Calculated properties

C₁₀H₁₀BrNS in P1̄ was studied in r²SCAN+rVV10, where its ΔE<sub>f</sub> equals -0.02 eV atom⁻¹.
MgFe2 in P63/mmc was studied in DFT (r2SCAN), where its resistivity–mean free path product along the worst axis equals 16.9 ×10⁻¹⁶ Ω m² and its spin polarisation of the current equals 86 %.
Within DFT (r2SCAN), Y<sub>2</sub>RhSi<sub>3</sub> in P6<sub>3</sub>/mmc is found to have a 4d-projected local density of states at the Fermi level per eV per yttrium atom of 0.35, a 4d-projected local density of states at the Fermi level per eV per rhodium atom of 0.28 and a 3p-projected local density of states at the Fermi level per eV per silicon atom of 0.15.
Within DFT (r2SCAN), CrAu<sub>6</sub>Zn in P4/mmm is found to have an occupation n_3d per Cr atom of 5.0, a chromium 3d band centre (filled states only, Fermi level at zero) of -1.44 eV, an occupation n_5d per Au atom of 9.7, a gold 5d band centre (filled states only, Fermi level at zero) of -4.70 eV, an occupation n_3d per Zn atom of 10 and a zinc 3d band centre (filled states only, Fermi level at zero) of -7.82 eV.
Within DFT (r2SCAN), Ta<sub>2</sub>Rh<sub>5</sub>Al in Pbam is found to have an ε<sub>2</sub> at 3 eV excluding the intraband (Drude) term of 32 and an ε<sub>2</sub> at 5 eV excluding the intraband (Drude) term of 11.
Within r²SCAN+rVV10, Sb<sub>2</sub>Te in Cmcm is found to have a volume per atom of 30.3 Å^3/atom.
MnTeS in P2/m was studied in r²SCAN+rVV10, where its Drude plasma frequency equals 3.52 eV, its √⟨v_F²⟩ equals 5.84 ×10⁵ m/s, its resistivity–mean free path product (ρλ) equals 25.2 ×10⁻¹⁶ Ω m², its min. plasma freq. equals 2.25 eV, its ω<sub>p</sub>,max equals 4.56 eV and its best-axis ρλ equals 16.4 ×10⁻¹⁶ Ω m².
CaMg<sub>3</sub>Ta<sub>2</sub>N<sub>6</sub> in C2/m was studied in hybrid DFT (HSE06), where its calculated direct gap E<sub>g</sub>^dir equals 1.98 eV, its calculated band gap including spin-orbit coupling equals 1.78 eV and its calculated spin-orbit-corrected direct band-gap energy equals 1.97 eV.